rev-vdW-DF2 gives SiH3F adsorbed on Ni/Si-terminated NiSi(111) a length of the F–Si bond in the adsorbed state of 1.61 Å and a maximum Si–H bond distance in the adsorbate of 1.51 Å.